DFT results

At the r²SCAN level, an O atom (bonded to 2 In and 2 Ga; 3.05 Å from the defect) at interstitial H (charge -1; as H on metal; nearest metals Ga at 1.6 Å, Zn at 2.9 Å, Ga at 3.2 Å, In at 3.2 Å and Ga at 3.3 Å) in InGaZnO4 in the amorphous phase (remark: such values missed their lab check; a learned potential made the glass; usually not the lowest form at this charge) shows a ¹⁷O QCC (C_Q) of -1.73 MHz and a quadrupolar asymmetry parameter η_Q of 0.47. According to r²SCAN, an O atom (bonded to 3 In and 1 Ga; 3.32 Å from the defect) at an O vacancy (charge 0; the missing O was bonded to 1 In and 2 Ga; nearest metals Ga at 1.7 Å, Ga at 1.7 Å, In at 2.5 Å, In at 2.9 Å and Ga at 3.2 Å) in amorphous In-Ga-O with In:Ga = 1:1 (remark: such values missed their lab check; a learned potential made the glass) has a ¹⁷O QCC (C_Q) of -2.92 MHz and a quadrupolar asymmetry parameter η_Q of 0.89. At the HSE06 on r2SCAN geometries level, an O atom (bonded to 3 In; 2.67 Å from the defect) at an O vacancy (charge +2; the missing O was bonded to 4 In; nearest metals In at 2.3 Å, In at 2.5 Å, In at 2.5 Å, In at 2.6 Å and In at 3.1 Å) in In2O3 in the amorphous phase (remark: such values missed their lab check; a learned potential made the glass) shows a ¹⁷O QCC (C_Q) of 4.41 MHz. At the r²SCAN level, an O atom (bonded to 2 In and 1 Ga; 3.81 Å from the defect) (the lower in coupling of 2 such) at an O vacancy holding two H (charge 0; as two H on metals; the missing O was bonded to 3 In; nearest metals In at 2.1 Å, In at 2.1 Å, In at 2.1 Å, Ga at 3.2 Å and Zn at 3.7 Å) in amorphous In-Ga-Zn oxide (In:Ga:Zn = 1:2:1) (remark: such values missed their lab check; a learned potential made the glass) shows a ¹⁷O QCC (C_Q) of 4.21 MHz and a quadrupolar asymmetry parameter η_Q of 0.26. According to r2SCAN with semicore states, an O atom (bonded to 1 In and 2 Ga at 1.80 to 2.17 Å) (the lower in coupling of 2 such) in amorphous multicomponent oxide with In, Ga and Zn cations in a mole ratio of 2:2:1 (defect-free, quenched sample 3) (remark: such values missed their lab check; a learned potential made the glass; the sign means little, as η is near 1) has a ¹⁷O QCC (C_Q) of -4.29 MHz. According to LAK on r2SCAN geometries, an O atom (bonded to 4 Zn; 2.83 Å from the defect) at an O vacancy (charge +2; the missing O was bonded to 4 Zn; nearest metals Zn at 1.9 Å, Zn at 2.4 Å, Zn at 2.7 Å, Zn at 2.8 Å and Ga at 3.1 Å) in amorphous Ga-Zn-O with Ga:Zn = 1:5 (remark: such values missed their lab check; a learned potential made the glass; includes a lasting rearrangement of the glass) has a ¹⁷O QCC (C_Q) of 3.99 MHz. According to r²SCAN, an O atom (bonded to 3 Ga; 3.04 Å from the defect) at an O vacancy holding one H (charge +1; as H on metal; the missing O was bonded to 3 Ga; nearest metals Ga at 1.8 Å, Ga at 1.8 Å, Ga at 2.6 Å, Ga at 3.1 Å and Ga at 3.4 Å) in amorphous Ga2O3 (remark: such values missed their lab check; a learned potential made the glass) has a ¹⁷O QCC (C_Q) of 6.19 MHz and a quadrupolar asymmetry parameter η_Q of 0.55. At the LAK on r2SCAN geometries level, an O atom (bonded to 2 In, 1 Ga and 1 Zn; 3.32 Å from the defect) at an O vacancy (charge +2; the missing O was bonded to 1 In, 1 Ga and 1 Zn; nearest metals In at 2.8 Å, Zn at 2.9 Å, Ga at 3.1 Å, In at 3.3 Å and Ga at 3.5 Å) in amorphous In-Ga-Zn oxide (In:Ga:Zn = 2:3:1) (remark: such values missed their lab check; a learned potential made the glass; includes a lasting rearrangement of the glass) shows a ¹⁷O QCC (C_Q) of -2.65 MHz. At the HSE06 on r2SCAN geometries level, an O atom (bonded to 2 In, 1 Ga and 1 Zn at 2.00 to 2.24 Å) in amorphous multicomponent oxide with In, Ga and Zn cations in a mole ratio of 4:1:1 (defect-free, quenched sample 2) (remark: such values missed their lab check; a learned potential made the glass) shows a ¹⁷O QCC (C_Q) of -2.01 MHz. According to HSE06 on r2SCAN geometries, an O atom (bonded to 1 In, 1 Ga and 2 Zn; 3.14 Å from the defect) at interstitial H (charge -1; as H on metal; nearest metals Ga at 1.6 Å, Ga at 2.0 Å, Zn at 2.6 Å, Zn at 3.1 Å and In at 3.3 Å) in amorphous In-Ga-Zn oxide (In:Ga:Zn = 2:1:3) (remark: such values missed their lab check; a learned potential made the glass; usually not the lowest form at this charge; the sign means little, as η is near 1) has a ¹⁷O QCC (C_Q) of 4.38 MHz. According to r²SCAN, an O atom (bonded to 2 In and 2 Ga; 3.04 Å from the defect) at interstitial H (charge +1; as a hydroxyl; nearest metals In at 2.6 Å, Zn at 2.7 Å, In at 2.7 Å, Ga at 2.7 Å and In at 2.8 Å) in amorphous multicomponent oxide with In, Ga and Zn cations in a mole ratio of 3:1:1 (remark: such values missed their lab check; a learned potential made the glass) has a ¹⁷O QCC (C_Q) of -2.26 MHz and a quadrupolar asymmetry parameter η_Q of 0.52. At the LAK on r2SCAN geometries level, an O atom (bonded to 4 In; 3.91 Å from the defect) at interstitial H (charge +1; as a hydroxyl; nearest metals In at 2.4 Å, Ga at 2.6 Å, In at 2.7 Å, In at 2.9 Å and Ga at 3.2 Å) in amorphous In-Ga oxide (In:Ga = 3:1) (remark: such values missed their lab check; a learned potential made the glass) shows a ¹⁷O QCC (C_Q) of 2.08 MHz. At the LAK on r2SCAN geometries level, an O atom (neighbours Ga at 2.00 Å (which has 3 O), Ga at 2.04 Å (5 O), Ga at 2.05 Å (4 O), In at 2.21 Å (5 O); 2.58 Å from the defect) at an O vacancy holding one H (charge +1; as H on metal; the missing O was bonded to 3 Ga; nearest metals Ga at 2.0 Å, Ga at 2.2 Å, Ga at 2.7 Å, Ga at 3.0 Å and Ga at 3.3 Å) in amorphous In-Ga-O with In:Ga = 1:5 (remark: such values missed their lab check; a learned potential made the glass; includes a lasting rearrangement of the glass) shows a ¹⁷O QCC (C_Q) of -1.72 MHz and a quadrupolar asymmetry parameter η_Q of 0.52. According to r²SCAN, an O atom (bonded to 2 Ga and 1 Zn; 3.70 Å from the defect) at interstitial H (charge +1; as a hydroxyl; nearest metals Ga at 2.5 Å, Zn at 2.5 Å, In at 3.0 Å, Ga at 3.4 Å and In at 3.4 Å) in amorphous In-Ga-Zn oxide (In:Ga:Zn = 1:4:1) (remark: such values missed their lab check; a learned potential made the glass) has a ¹⁷O QCC (C_Q) of 4.90 MHz and a quadrupolar asymmetry parameter η_Q of 0.29. According to r²SCAN, an O atom (bonded to 2 In, 1 Ga and 1 Zn; 2.60 Å from the defect) at an O vacancy holding one H (charge -1; as H on metal; the missing O was bonded to 3 In and 1 Ga; nearest metals Ga at 1.6 Å, In at 1.7 Å, In at 2.3 Å, In at 2.5 Å and Ga at 3.7 Å) in amorphous In-Ga-Zn oxide (In:Ga:Zn = 3:2:1) (remark: such values missed their lab check; a learned potential made the glass; it may ionize in a larger cell; metals trap two of the electrons, and in HSE06 such forms are almost never as stable as charge +1) has a ¹⁷O QCC (C_Q) of -3.40 MHz and a quadrupolar asymmetry parameter η_Q of 0.60. At the LAK on r2SCAN geometries level, an O atom (bonded to 1 In, 2 Ga and 1 Zn; to 1 In, 1 Ga and 1 Zn without the defect; 2.70 Å from the defect) at interstitial H (charge -1; as H on metal; nearest metals Zn at 1.7 Å, Zn at 1.7 Å, In at 3.0 Å, In at 3.2 Å and Ga at 3.3 Å) in amorphous multicomponent oxide with In, Ga and Zn cations in a mole ratio of 3:1:2 (remark: such values missed their lab check; a learned potential made the glass; the structure isn't a minimum in HSE06; usually not the lowest form at this charge; includes a lasting rearrangement of the glass) shows a ¹⁷O QCC (C_Q) of -4.23 MHz. According to r²SCAN, an O atom (bonded to 3 In; 2.72 Å from the defect) at an O vacancy holding two H (charge +2; as one H on metal and a hydroxyl; the missing O was bonded to 4 In; nearest metals In at 2.1 Å, In at 2.2 Å, In at 2.7 Å, In at 3.1 Å and In at 3.5 Å) in amorphous In-Zn-O with In:Zn = 2:1 (remark: such values missed their lab check; a learned potential made the glass) has a ¹⁷O QCC (C_Q) of 4.68 MHz and a quadrupolar asymmetry parameter η_Q of 0.80. At the r²SCAN level, an O atom (bonded to 2 Ga and 2 Zn; 2.60 Å from the defect) at an O vacancy holding one H (charge -1; as H on metal; the missing O was bonded to 1 In, 1 Ga and 2 Zn; nearest metals Zn at 1.6 Å, In at 1.6 Å, Zn at 2.1 Å, Zn at 2.4 Å and Ga at 2.9 Å) in amorphous multicomponent oxide with In, Ga and Zn cations in a mole ratio of 1:1:4 (remark: such values missed their lab check; a learned potential made the glass; it may ionize in a larger cell; metals trap two of the electrons, and in HSE06 such forms are almost never as stable as charge +1) shows a ¹⁷O QCC (C_Q) of 3.32 MHz and a quadrupolar asymmetry parameter η_Q of 0.62. According to LAK on r2SCAN geometries, an O atom (bonded to 4 In; 3.28 Å from the defect) at interstitial H (charge +1; as a hydroxyl; nearest metals Zn at 2.5 Å, Ga at 2.5 Å, In at 2.6 Å, Ga at 2.7 Å and In at 2.8 Å) in amorphous multicomponent oxide with In, Ga and Zn cations in a mole ratio of 2:1:1 (remark: such values missed their lab check; a learned potential made the glass) has a ¹⁷O QCC (C_Q) of -2.92 MHz. According to LAK on r2SCAN geometries, an O atom (bonded to 1 In, 1 Ga and 1 Zn; 3.58 Å from the defect) at an O vacancy holding two H (charge +2; as one H on metal and a hydroxyl; the missing O was bonded to 2 In and 2 Zn; nearest metals In at 2.2 Å, In at 2.6 Å, Zn at 2.7 Å, Zn at 3.0 Å and In at 3.8 Å) in amorphous multicomponent oxide with In, Ga and Zn cations in a mole ratio of 2:1:2 (remark: such values missed their lab check; a learned potential made the glass; the structure isn't a minimum in HSE06) has a ¹⁷O QCC (C_Q) of 4.47 MHz. At the LAK on r2SCAN geometries level, an O atom (bonded to 1 In and 3 Zn; 3.21 Å from the defect) at an O vacancy (charge 0; the missing O was bonded to 4 Zn; nearest metals Zn at 1.6 Å, Zn at 1.7 Å, Zn at 1.8 Å, Zn at 1.9 Å and Zn at 2.7 Å) in amorphous multicomponent oxide with In, Ga and Zn cations in a mole ratio of 1:3:6 (remark: such values missed their lab check; a learned potential made the glass) shows a ¹⁷O QCC (C_Q) of 2.47 MHz. According to r2SCAN with semicore states, an O atom (bonded to 2 In, 1 Ga and 1 Zn at 1.94 to 2.25 Å) in amorphous multicomponent oxide with In, Ga and Zn cations in a mole ratio of 1:3:2 (defect-free, quenched sample 1) (remark: such values missed their lab check; a learned potential made the glass) has a ¹⁷O QCC (C_Q) of 2.39 MHz. According to r2SCAN with semicore states, an O atom (bonded to 2 In and 2 Ga at 1.97 to 2.27 Å) in amorphous multicomponent oxide with In, Ga and Zn cations in a mole ratio of 10:1:1 (defect-free, quenched sample 3) (remark: such values missed their lab check; a learned potential made the glass) has a ¹⁷O QCC (C_Q) of 1.78 MHz. At the r²SCAN level, an O atom (bonded to 2 In and 2 Zn; 3.68 Å from the defect) at interstitial H (charge +1; as a hydroxyl; nearest metals Zn at 2.4 Å, In at 2.6 Å, Ga at 2.6 Å, In at 2.8 Å and In at 3.1 Å) in amorphous In-Ga-Zn oxide (In:Ga:Zn = 5:1:3) (remark: such values missed their lab check; a learned potential made the glass; the sign means little, as η is near 1) shows a ¹⁷O QCC (C_Q) of 1.74 MHz and a quadrupolar asymmetry parameter η_Q of 0.99. According to HSE06 on r2SCAN geometries, an O atom (bonded to 1 Ga and 2 Zn; 2.82 Å from the defect) at interstitial H (charge -1; as a hydroxyl; nearest metals Zn at 2.4 Å, Zn at 2.5 Å, In at 2.7 Å, Zn at 2.8 Å and Zn at 3.3 Å) in amorphous multicomponent oxide with In, Ga and Zn cations in a mole ratio of 1:1:2 (remark: such values missed their lab check; a learned potential made the glass; metals trap two of the electrons, and in HSE06 such forms are almost never as stable as charge +1; includes a lasting rearrangement of the glass) has a ¹⁷O QCC (C_Q) of 4.11 MHz. According to r²SCAN, an O atom (neighbours Zn at 1.90 Å (which has 4 O), Zn at 1.95 Å (3 O), Zn at 2.03 Å (5 O), Zn at 2.06 Å (5 O); 3.19 Å from the defect) at an O vacancy holding one H (charge -1; as H on metal; the missing O was bonded to 1 In and 3 Zn; nearest metals Zn at 1.9 Å, Zn at 2.0 Å, Zn at 2.1 Å, In at 2.1 Å and Zn at 3.0 Å) in amorphous In-Zn-O with In:Zn = 1:3 (remark: such values missed their lab check; a learned potential made the glass; it may ionize in a larger cell; metals trap two of the electrons, and in HSE06 such forms are almost never as stable as charge +1) has a ¹⁷O QCC (C_Q) of -2.10 MHz and a quadrupolar asymmetry parameter η_Q of 0.18. According to HSE06 on r2SCAN geometries, an O atom (bonded to 1 In and 2 Zn at 1.93 to 2.08 Å) in amorphous In-Zn oxide (In:Zn = 1:5) (defect-free, quenched sample 1) (remark: such values missed their lab check; a learned potential made the glass; the sign means little, as η is near 1) has a ¹⁷O QCC (C_Q) of -4.98 MHz. At the HSE06 on r2SCAN geometries level, an O atom (bonded to 2 In and 1 Ga; 2.74 Å from the defect) at an O vacancy holding one H (charge +1; as H on metal; the missing O was bonded to 1 In and 2 Ga; nearest metals Ga at 2.1 Å, Ga at 2.5 Å, In at 3.1 Å, Ga at 3.2 Å and Ga at 3.6 Å) in amorphous In-Ga-O with In:Ga = 2:1 (remark: such values missed their lab check; a learned potential made the glass) shows a ¹⁷O QCC (C_Q) of 5.98 MHz. At the LAK on r2SCAN geometries level, an O atom (bonded to 2 Ga and 2 Zn; to 1 Ga and 2 Zn without the defect; 3.86 Å from the defect) at an O vacancy (charge +2; the missing O was bonded to 1 Ga and 3 Zn; nearest metals Ga at 2.1 Å, Zn at 2.2 Å, Zn at 2.2 Å, Zn at 2.2 Å and Ga at 3.0 Å) in amorphous Ga-Zn-O with Ga:Zn = 1:1 (remark: such values missed their lab check; a learned potential made the glass; includes a lasting rearrangement of the glass) shows a ¹⁷O QCC (C_Q) of -3.21 MHz.